Computed values

[r2SCAN+rVV10] amorphous MoO3 with 4.1 OH per nm² (a model of molybdenum's native oxide), carrying the product of Mo(MeCp)(CO)2(NO) → Mo(MeCp)(CO)(NO)* + CO, H2 adsorbed, 1.46 nm² cell (remark: one patch of a glass that a learned potential made; the precursor's own reaction is doubtful): closest-contact distance r_min from adsorbate H to surface H = 2.27 Å, adsorbate net charge from Bader analysis = 0.01 e
[r2SCAN+rVV10] bare Pt(111) slab, H2 adsorbed on a full inhibitor layer of butanethiol (bound by BuSH → C4H9S* + ½ H2; 5.4 per nm²), 1.67 nm² cell (remark: the reference surface relaxed to a lower form): closest-contact distance r_min from adsorbate H to surface H = 2.64 Å, adsorbate net charge from Bader analysis = 0.00 e
[r2SCAN+rVV10] amorphous WO3 with 4.1 OH per nm² (a model of tungsten's native oxide), carrying the product of O-H* + Ru(acac)2(CO)2 → O-Ru(acac)(CO)2* + Hacac, H2 adsorbed, 1.46 nm² cell (remark: one patch of a glass that a learned potential made; the precursor's own reaction is doubtful): closest-contact distance r_min from adsorbate H to surface H = 2.00 Å, adsorbate net charge from Bader analysis = 0.01 e
[r2SCAN+rVV10] θ-phase TaN(0001) capped by one monolayer of NH in the next N positions, tetrakis(dimethylamido)hafnium adsorbed, 0.89 nm² cell (remark: a structure isn't fully relaxed): closest-contact distance r_min from adsorbate H to surface H = 2.03 Å, adsorbate net charge from Bader analysis = 0.01 e
[r2SCAN+rVV10] hydroxylated rutile SnO2(110), with 4.7 terminal OH and 4.7 bridging OH per nm², tricarbonyl(2,3-dimethylbutadiene)ruthenium adsorbed, 1.29 nm² cell (remark: sensitive to the slab's thickness): closest-contact distance r_min from adsorbate H to surface H = 2.08 Å, adsorbate net charge from Bader analysis = 0.02 e
[r2SCAN+rVV10] amorphous Ta2O5 with 4.7 OH per nm², carrying the product of O-H* + MoOCl4 → O-MoOCl3* + HCl, H2 adsorbed, 1.27 nm² cell (remark: one patch of a glass that a learned potential made; the precursor's own reaction is doubtful; the slab has a lower form): closest-contact distance r_min from adsorbate H to surface H = 2.14 Å, adsorbate net charge from Bader analysis = 0.01 e